Calculated properties

RPA@PBEsol//r²SCAN+rVV10 gives H2S adsorbed on dehydrated a-SiO2 with strained, exposed Si sites and a free OH density of 1.4 nm⁻² (associative (non-dissociative) adsorption at 0.69 nm⁻²) (remark: the same calculation in CCSD(T)-corrected RPA+rSE missed its lab check; one small patch, and a learned potential made the glass; the surface is metastable, as it has a lower form) a binding energy to the surface (negative if bound) of -0.36 eV.

RPBE//rev-vdW-DF2 predicts that H2 adsorbed on Si-terminated tetragonal MoSi2(112) precovered with 16.9 F per nm² (1.24 nm² cell) (remark: the same calculation in rev-vdW-DF2 missed its lab check on clean surfaces; the surface itself rearranges; may include a further rebuilding of the surface) has a ΔE_ads (negative for stable adsorption) of 0.02 eV and an adsorption energy relative to that on the clean surface (positive = destabilized) of 0.00 eV.

HSE06-D3//r²SCAN+rVV10 predicts that MeNH2 adsorbed on β-Si3N4(0001) with 6.0 NH2 and 6.0 NH per nm² (associative (non-dissociative) adsorption at 0.67 nm⁻²) (remark: not checked against measurements) has a binding energy to the surface (negative if bound) of -0.34 eV.

RPBE-D3//r²SCAN+rVV10 predicts that N2 on a Si(100)-(2×1) slab whose dimer atoms each carry one H (associative (non-dissociative) adsorption at 0.85 nm⁻²) (remark: not checked against measurements) has a binding energy to the surface (negative if bound) of -0.10 eV.

ωB97M-V//r²SCAN+rVV10 gives CF2 adsorbate on a hydroxylated monoclinic HfO2(-111) surface with terminal and bridging OH coverages of 2.3 and 2.3 per nm², respectively (associative (non-dissociative) adsorption at 0.76 nm⁻²) (remark: not checked against measurements; at best metastable, as a reacted form is lower in r2SCAN+rVV10; a bond of the surface opens) a binding energy to the surface (negative if bound) of -1.55 eV.

rev-vdW-DF2 predicts that ZnMe2 adsorbed on Ru(0001), with a full layer of H in fcc hollows (associative (non-dissociative) adsorption at 0.99 nm⁻²) (remark: not checked against measurements) has a binding energy to the surface (negative if bound) of -0.34 eV.

RPBE-D3//r²SCAN+rVV10 predicts that SiMe2(NMe2)2 adsorbed on bare α-Al2O3(0001) (associative (non-dissociative) adsorption at 0.73 nm⁻²) (remark: not checked against measurements; at best metastable, as a reacted form is lower in r2SCAN+rVV10) has a binding energy to the surface (negative if bound) of -2.33 eV.

optB88-vdW//rev-vdW-DF2 predicts that Al(CH3)3 adsorbed on Mo(110) precovered with 3.6 CH3 per nm² (1.12 nm² cell) (remark: the same calculation in rev-vdW-DF2 missed its lab check on clean surfaces) has a ΔE_ads (negative for stable adsorption) of -1.44 eV.